Computed values

| Crystal | Space group | Case | Theory | Remark | Result |
|---|---|---|---|---|---|
| Si₂CN₄ | Aea2, no. 41 | substitutional copper on the silicon site | r²SCAN | - | QTAIM charge of the Cu atom with the defect in the +2 charge state 0.92 e; QTAIM charge of the Cu atom with the defect in the +1 charge state 0.73 e; QTAIM charge of the Cu atom with the defect in the 0 charge state 1.21 e; QTAIM charge of the Cu atom with the defect in the -1 charge state 1.18 e; QTAIM charge of the Cu atom with the defect in the -2 charge state 1.07 e; QTAIM charge of the Cu atom with the defect in the -3 charge state 0.71 e |
| CuCl(110) | - | top Cu atom (originally bonded to 3 Cl) carrying 1 DME (DME = 1,2-dimethoxyethane), 1.60 nm² surface cell | r2SCAN+rVV10 | the whole slab distorted, so it may not be the real surface | Bader charge on Cu 0.64 e; combined Bader charge of the ligands 0.03 e; displacement of the Cu atom toward the vacuum 0.38 Å; smallest bond length linking the copper atom to the surface 2.28 Å; number of surface bonds retained by the Cu atom 3 |